Computed values

Formula, Space group, Case, Method, Remark, Result, measured
ordered MgSiAs0.5P1.5(11-1) surface, "C2, no. 5", -, DFT (r2SCAN), -, surface formation energy 0.86 J/m2, -
antiperovskite Mn3InN(310) surface, -, -, DFT (r2SCAN), -, vacuum work function 3.97 eV, -
filled skutterudite BaOs4Sb12, -, no spin, DFT (r2SCAN), -, computed band gap Eg 0.00 eV, "BaOs4Sb12 (filled skutterudite, Im-3): band gap = 0 eV (a metal, no gap)"
Al2CS, "I-42d, no. 122", -, DFT (r2SCAN), -, E_f -0.72 eV per atom, -
Ti8NiZn3(106) surface, "P4/mmm, no. 123", no spin, DFT (r2SCAN), -, vacuum work function 4.37 eV, -
HoGa31O48, P1, -, r²SCANh, 4f levels left out, computed band gap Eg 4.20 eV, -
NbCuGa, Amm2, (001) surface, the study of adsorption in HSE06+D4 (starting from r²SCAN's structures), on one of two sides that nearly tie, S adsorption energy (HSE06+D4) -2.84 eV, -
KAgBiCl5, C2/c, -, HSEsol, -, computed band gap Eg 3.50 eV, -
Sc3SnO, "Pm-3m, no. 221", -, r²SCAN+rVV10, -, mass density 5.19 g/cm^3; energy relative to the most stable decomposition products 66 meV per atom; atomisation energy per atom 5.45 eV per atom; electronic density of states at the Fermi level N(EF) 1.01 per eV per atom, -
lithium calcium silicate(001) surface, "I-42m, no. 121", -, r²SCAN+rVV10, -, E_vac − E_CBM (semilocal DFT) -1.08 eV; E_vac − E_VBM (semilocal DFT) 5.13 eV, -
GaHf6N3(20-1) surface, "P21/m, no. 11", -, DFT (LDA), -, vacuum work function 4.34 eV, -
Mg13Ag3, "P-6m2, no. 187", -, DFT (r2SCAN), -, net spin moment 0.00 μB per atom, -
ZnIn2SnP4, I-4, neutral Zn vacancy, DFT (r2SCAN), -, net magnetic moment of the vacancy supercell relative to the pristine supercell 0.00 μ_B, -
olivine LMP, -, -, r²SCAN+U, -, site magnetic moment (max.) 4.24 μ_B; magnetisation μ0M 0.00 T; E(lowest non-FM order) − E(FM) -13 meV per magnetic atom, "ordered moment = 5.2 μB (olivine, for Mn, neutron diffraction)"
ordered Ta0.5Nb0.5O2, "C2/c, no. 15", -, hybrid DFT (HSE06), -, computed band gap Eg 1.30 eV, -
Ti2SiC MAX phase, -, H at an interstitial site, DFT (r2SCAN), -, interstitial hydrogen binding energy -0.32 eV; change in cell volume induced by one extra hydrogen atom 1.3 Å³; change in total magnetic moment of the cell on adding one H atom 0.00 μ_B, -
B2 FeCo, -, -, DFT (r2SCAN), -, site magnetic moment (max.) 3.09 μ_B; magnetisation μ0M 2.46 T; absolute value of the spin polarization at EF 17 %; E(lowest non-FM order) − E(FM) 339 meV per magnetic atom, "ordered moment = 2.9 μB (for Fe, ordered alloy, neutron diffraction and magnetometer), saturation magnetisation = 2.433 T (wairauite)"
T2-MgAl2C2, -, N dopant on a C site, a hydrogen-like model (on r²SCAN's band mass), a hydrogen-like estimate, depth of the donor charge transition level from the CBM 0.01 eV; energy separation between the deepest defect level and the nearest band edge 0.01 eV, -
K4TeO5, "P42/mnm, no. 136", -, hybrid DFT (HSE06), -, computed direct band gap 3.67 eV; computed energy gap including spin-orbit interaction 3.66 eV; mass density 3.32 g/cm^3; energy relative to the most stable decomposition products 9 meV per atom, -
Fe3Sn2, R-3m, -, DFT-PBEsol, -, G-modulus 65 GPa; Young's modulus (Y) 164 GPa, -
Ti2Ru3Sn2, "R3m, no. 160", -, DFT (r2SCAN), -, E_f -0.47 eV per atom, -
beta-Mn2V2O7, C2/m, -, "r²SCAN+U (on a learned potential's structures, which DFT didn't relax again where its forces were small, with any size correction from that potential's own relaxations)", here with no correction for the supercell's size, copper interstitial migration energy along the most favorable pathway 0.281 eV, -
Au2GeO3, P212121, (011) surface, DFT (r2SCAN), -, surface formation energy 0.41 J/m2, -
SrTi(PO4)2, "C2/c, no. 15", -, DFT (r2SCAN), -, E_f -2.96 eV per atom, -
Zr2FeSi2(20-1) surface, "C2/m, no. 12", -, DFT (r2SCAN), "on (20−1), with the saddle 0.51 eV below the gas", r2SCAN H2O(g) dissociative chemisorption barrier 0.00 eV, -
MnBO3, "C2/c, no. 15", -, DFT (r2SCAN), -, E_f -2.32 eV per atom, -
YAgO2, "P63/mmc, no. 194", -, hybrid DFT (HSE06), -, net spin moment 0.00 μB per atom, -
PbGe3Se4, R3m, -, r²SCAN+rVV10, -, bulk modulus B 38 GPa, -
Y2Ru2Ga(011) surface, "Immm, no. 71", -, DFT (r2SCAN), -, surface formation energy 1.44 J/m2, -
Pd3B(010) surface, "Pnma, no. 62", -, DFT (r2SCAN), -, surface formation energy 1.57 J/m2, -
Ba3ZnAl4, "Pmmn, no. 59", -, DFT (r2SCAN), -, lowest formation energy of an AB + BA antisite defect pair 0.35 eV, -
Na2HfSi2O7, P-1, atoms: as cut, G₀W₀@r²SCAN, -, one-shot GW band gap 7.92 eV, -